Ti5B6 (Cmmm) was studied in r2SCAN, where its mean Bader charge (Ti) equals 1.37 e and its mean Bader charge (B) equals -1.14 e.
C7H6ClN5 (P21/c) was studied in r2SCAN+rVV10, where its electron density of states mass equals 4.9 m_e, its effective density of conduction states at 300 K equals 2.7e+20 per cm³, its distance to the next conduction band equals 0.00 eV, its hole mass equals 12 m_e, its hole density of states mass equals 11 m_e and its effective density of valence states at 300 K equals 9.6e+20 per cm³.
MgCrO4·5H2O (P-1) was studied in r2SCAN+rVV10 shifted to the HSE06 gap, where its onset of direct absorption at 1 per μm equals 4.61 eV, its theoretical onset above band gap equals 0.05 eV, its onset of direct absorption at 10 per μm equals 4.66 eV, its direct absorption at 589 nm equals 0.00 per μm and its efficiency of an ideal solar cell 0.5 μm thick by direct absorption equals 0.0 %.
tetragonal Cu1 Ge3 Ir4 La2 (#115) was studied in r2SCAN, where its colour CIELAB (L*) equals 77, its colour CIELAB (a*) equals 0.00, its colour CIELAB (b*) equals 4 and its colour CIELAB (C*) equals 4.
Within r2SCAN, tetragonal Ag4 Mg8 Sr1 (#139) is found to have an electrons per atom (filled shells, Ag 4d) of 9.9 and a band centre from the Fermi level (filled shells, Ag 4d) of -5.21 eV.
rhombohedral Al4 Pd1 Pt3 (#146) was studied in r2SCAN, where its elastic constant (C15) equals -2.4 GPa.
monoclinic Cl2 Cu5 O12 Se4 (#14) was studied in r2SCAN+U, where its net moment equals 0.00 μB per atom.
trigonal Se2 Ta2 Te4 W1 (#156) was studied in r2SCAN+rVV10, where its states at Fermi level with spin-orbit coupling equals 0.53 per eV per atom.
Within r2SCAN, tetragonal Ga2 Mg1 Sc1 (#123) is found to have a bulk modulus of 74 GPa.
Within r2SCAN, La2FeNiSi4 (Amm2) is found to have a shear modulus of 69.3 GPa, a Young's modulus of 170 GPa, a Poisson ratio of 0.23, a density of 5.72 g/cm³, a hydrostatic bulk modulus of 104 GPa and a universal anisotropy index of 0.21.
Within r2SCAN, orthorhombic ordered BaIn0.5Ga0.5 (#38) is found to have an absorption of a small sphere in water (400 to 700 nm) of 21 μm²/μm³ and an absorption of a small sphere in water (700 to 1350 nm) of 6.7 μm²/μm³.
tetragonal Hf2 Ir3 Y1 (#123) was studied in r2SCAN, where its volume equals 18.4 Å³ per atom.
Within r2SCAN+U shifted to the HSE06 gap, monoclinic Mn2 Na2 O7 Si2 (#14) is found to have an onset of direct absorption at 1 per μm of 4.82 eV, a theoretical onset above band gap of 0.93 eV, an onset of direct absorption at 10 per μm of 6.61 eV, a direct absorption at 589 nm of 0.00 per μm and an efficiency of an ideal solar cell 0.5 μm thick by direct absorption of 0.0 %.
orthorhombic In2 Mg1 Pt8 (#71) was studied in r2SCAN, where its states at the Fermi level equals 0.73 per eV per atom.
Within r2SCAN, YMg11Ag (C2/m) is found to have a shear modulus of 32.0 GPa, a Young's modulus of 77.6 GPa, a Poisson ratio of 0.21, a density of 2.62 g/cm³, a hydrostatic bulk modulus of 44.8 GPa and a universal anisotropy index of 0.15.
Within r2SCAN+rVV10, orthorhombic Al1 Ba2 Ce1 S5 (#36) is found to have an electron density of states mass of 0.64 m_e, an effective density of conduction states at 300 K of 1.3e+19 per cm³, a distance to the next conduction band of its spin of 0.26 eV, a hole density of states mass of 24 m_e, an effective density of valence states at 300 K of 3e+21 per cm³ and a distance to the next valence band of its spin of 0.00 eV.